- bare Ru(0001) surface, bis(ethylcyclopentadienyl)ruthenium adsorbed on a full inhibitor layer of butylamine (bound by BuNH2 → C4H10N* + ½ H2; 2.5 per nm²), less one molecule per cell,, 1.57 nm² cell: r2SCAN+rVV10 (remark: not checked against measurements) molecular adsorption energy (negative if bound) -1.57 eV
- pristine Cu(100), ordered monolayer of the phosphonic acid C4H11O3P (R-PO(OH)2 → RPO3* + H2, R = butyl): rev-vdW-DF2 (remark: this kind of calculation missed its lab check) packing density with the lowest energy per molecule (out of 3.94, 4.51 and 5.26) 3.94 molecules/nm²
- PtAl (space group P213), antisite disorder, long-range order parameter 0.75, where 1 is ordered and 0 random: DFT-PBEsol root-mean-square displacement of the atoms from their lattice sites 0.26 Å, largest principal strain against the perfect crystal at equal volume (in any cell, uncertain by up to 2 points) 1.3 %
- CHCHCH adsorbed on TiN(100) exposing both N and Ti atoms: rev-vdW-DF2 shortest bond from adsorbate C to surface Ti 2.07 Å, C-H bond length within the adsorbate 1.10 Å, C-C bond length within the adsorbate 1.40 Å
- the gas-phase dissociative ionization e⁻ + Cu(OH)(Me-amd) → Cu(Me-amd)⁺ + OH + 2 e⁻, Me-amd: N,N'-dimethylacetamidinato: PBE0-D3(BJ)//ωB97X-D3(BJ) (remark: not checked against measurements) thermochemical threshold energy at 0 K 9.98 eV
- Si-terminated bare CoSi2(111) surface (outermost trilayer Si-Co-Si), surface Si atom (bonded to H, 3 Co and 3 Si, and to Si of the adsorbate; 0.1 Å below the adsorbate-free surface's top heavy atom) beside reacted SiH2Cl2 (split into ClH2Si (on Co and Si) and Cl (on Co and Si)), coverage 0.91 per nm²: r2SCAN ΔSCF on r2SCAN+rVV10 geometries (remark: its lab check passed, but had no case like this; other products may be lower) core-level Si 2p3/2 binding energy (from the Fermi level, calibrated to one measured line) 99.43 eV, core-level Si 2p3/2 binding-energy shift (relative to the substrate's own line) 0.04 eV, initial-state part of the Si 2p3/2 shift (relative to the substrate's own line) -0.03 eV, final-state (screening) part of the Si 2p3/2 shift (relative to the substrate's own line) 0.07 eV
- Si3N4 layer on the (1-100) surface of GaN, Si atom (bonded to 4 N at 1.73 to 1.84 Å and 1 H at 1.77 Å; 1.0 Å into the amorphous Si3N4 from the interface) in a stack: HSE06 ΔSCF (remark: atoms' shifts narrowly missed their lab check; one small model of the interface; the frozen core made Si's shifts 12% too large in test molecules) core-level Si 2p binding-energy shift (relative to the mean line inside the amorphous Si3N4) -0.23 eV
- elementary step CH3N(CH2)CHCH(CH3)O* + * → CH3CH(O)CHN(CH2)CH2* + H* on NiSi2(111) with Si termination: RPBE//rev-vdW-DF2 (remark: not checked against measurements) reaction energy (each species adsorbed separately) 0.04 eV
- Ti(OH)3-NHTi(OH)3 + H2O reaction (aq, Ti–N cleavage, cluster model of oxidized Ti nitride surface), 3 further explicit waters, in pure water, hydrolysis: ωB97M-V/SMD//B3LYP-D4 (remark: this method missed its lab check; the change with temperature is unreliable; the metal has fewer neighbors than in many solids, so may react far more easily than its film; the metal may hold too few waters; ωB97M-V's barriers on metals are below measured ones; forms with a further bridge, which can be much lower, were left out) Gibbs energy barrier at 80 °C (largest rise from the reactants or any minimum reached first) 17.6 kJ/mol, log10 of the Eyring rate per bond in s⁻¹ (80 °C, in pure water) 10.3, Gibbs energy barrier at 160 °C (largest rise from the reactants or any minimum reached first) 25.4 kJ/mol, log10 of the Eyring rate per bond in s⁻¹ (160 °C, in pure water) 9.9
- the gas-phase silylation SiH2I2 + Si2H6 → SiH3SiH2I + SiH3I: ωB97M-V//ωB97X-D3(BJ) Eckart tunneling factor at the highest transition state (100 °C) 1, Eckart tunneling factor at the highest transition state (200 °C) 1, Eckart tunneling factor at the highest transition state (300 °C) 1, Eckart tunneling factor at the highest transition state (400 °C) 1
- surface-hydroxylated m-HfO2(-111) (2.3 OH_t and 2.3 OH_br per nm²), surface Hf atom (bonded to 6 O, and to I of the adsorbate; 1.8 Å below the adsorbate-free surface's top heavy atom; one of 3 alike) beside reacted HfI4 (split into HfI3 (on Hf and O) and I (on Hf)), coverage 0.76 per nm²: PBEsol ΔSCF on r2SCAN+rVV10 geometries (remark: its lab check passed, but had no case like this; other products may be lower; less sure for a transition metal in a compound) core-level Hf 4f7/2 binding-energy shift (relative to the substrate's own line) 0.06 eV
- Mo substituting for Si at the coincidence interface of tetragonal MoSi2(110) with TiN(001), one antisite atom per 1.06 nm², matched at 6:12 surface cells, rotated by 1.7°, TiN strained by 2.7% and -3.8%: RPBE (remark: the same calculation in r2SCAN missed its lab check; an idealized interface, with no sites tried inside the TiN) Rice-Wang change in the work of separation per antisite atom (negative if embrittling) (antisite atom on the TiN fracture surface) 5.66 eV
- Ag substituting for one Ru atom at a depth of 0.2 Å in Ru/Si-terminated RuSi(110) (CsCl structure): r2SCAN+rVV10 on rescaled rev-vdW-DF2 geometries (remark: the same calculation in rev-vdW-DF2 missed its lab check on pure metals; reference state: run without spin, though it may be magnetic) segregation energy (from the like site 4.2 Å deep, negative if this site is favored) -2.22 eV
- diamond cubic Si (space group Fd-3m), W on Si's site, neutral, 2 unpaired electrons, 1e20 defects/cm³: HSE06 (partly with r2SCAN force constants) + T-matrix and Boltzmann transport (remark: the same calculation in r2SCAN missed its lab check; leaves out scattering by the defect's spin or reorientation; from a small supercell, whose images affect the defect strongly) mean phonon-defect scattering rate from the mass change alone (1 THz) 1.1 ns⁻¹, mean phonon-defect scattering rate from the mass change alone (1.5 THz) 9.3 ns⁻¹, mean phonon-defect scattering rate from the mass change alone (2 THz) 94 ns⁻¹, mean phonon-defect scattering rate from the mass change alone (3 THz) 180 ns⁻¹, mean phonon-defect scattering rate from the mass change alone (4 THz) 77 ns⁻¹, mean phonon-defect scattering rate from the mass change alone (6 THz) 72 ns⁻¹
- Co (space group P63/mmc, #194), (0001) cleavage with Ti replacing Co atoms at the fracture plane, 4.78 Ti per nm² or 1 per 4 primitive cells of the plane, neutral cell, cut between atomic planes 1.98 Å apart, with Ti on the relaxed surface after cleaving: DFT-PBEsol Bader charge of Ti 1.14 e, shortest Ti-Co distance 2.474 Å, height of Ti above the outermost host atom 0.29 Å, magnetic moment of Ti 0.63 μB
- tetragonal (P42/nmc) ZrO2 with Sc on 6.25% of the cation sites and Ta on 6.25% of the cation sites, stress-free, one quasi-random Zr28Sc2Ta2O64 cell: r2SCAN+rVV10 (remark: this method missed its lab check) energy relative to the polar Pca21 phase 33.3 meV per formula unit
- rhombohedral Bi2Te3 (space group R-3m), interstitial Cu: DFT-HSE06 (remark: a lower state may be missing; this method missed its lab check) highest stable charge 1 e, lowest stable charge 0.00 e
- interstitial O at the coincidence interface of B20 CoSi(001) with two sheets of graphene, one solute atom per 0.77 nm², matched at 4:15 surface cells, rotated by 15°, graphene strained by 0.8% and -3%: RPBE+D4 (remark: the same calculation in r2SCAN missed its lab check; an idealized interface, with no sites tried inside the graphene; the interface was relaxed in a higher electronic state; the host has moments that may be an artifact) Rice-Wang change in the work of separation per solute atom (negative if embrittling) (solute on the CoSi fracture surface) -0.32 eV
- fluorinated α-Al2O3(0001), with 10.2 F per nm², reaction Al* + CO(g) → Al(CO)* at a top Al atom (originally bonded to 3 F and 3 O), in a rebuilt form of the surface, 1.37 nm² cell: ωB97M-V//r2SCAN+rVV10 (remark: not checked against measurements; the starting site has a lower form; the surface has many rebuilt forms, and lower ones may exist) reaction energy of the ligand's uptake -0.78 eV
- the gas-phase ion-pair formation e⁻ + AlMe(vinyl) → AlMe⁺ + C2H3⁻ + e⁻: PBE0-D3(BJ)//ωB97X-D3(BJ) (remark: not checked against measurements) thermochemical threshold energy at 0 K 9.44 eV
- SrCd (space group Pm-3m), r2SCAN structure: r2SCAN + spin-orbit coupling + Boltzmann transport with a constant mean free path (remark: the same calculation in r2SCAN missed its lab check) ordinary weak-field Hall coefficient at 295 K (negative if electron-like) 0.656 ×10⁻¹⁰ m³/C
- TiAl3 (space group I4/mmm, #139), Co_Ti center, rich limits set by the pure elements or spontaneous vacancies, ignoring other compounds: PBEsol on r2SCAN geometries (remark: not checked against measurements) solution energy (Ti-rich, Co from bulk Co) 1.36 eV, solution energy (Al-rich, Co from bulk Co) -0.26 eV
- gas-phase reaction Hf(CH3O)3Cp + cyclo[NHSiH2NHSiH2] → Hf(cyclo[NSiH2NHSiH2])(CH3O)3 + CpH, second reactant: a molecular model of a silazane ring of two Si; surface modeled: silicon nitride: transition-state theory with Eckart tunneling on ωB97M-V//ωB97X-D3(BJ) (remark: not checked against measurements; a structure keeps a stray imaginary mode) log10 of the reaction probability per collision (100 °C, high-pressure limit) -19.6, log10 of the reaction probability per collision (200 °C, high-pressure limit) -16.8, log10 of the reaction probability per collision (300 °C, high-pressure limit) -15.0, log10 of the reaction probability per collision (400 °C, high-pressure limit) -13.7
- gas-phase dissociation AlH(NMe2)2⁻ → Al(NMe2)2 + H⁻: ωB97M-V//ωB97X-D3(BJ) (remark: not checked against measurements; the ion is at best metastable) dissociation energy at 0 K 2.76 eV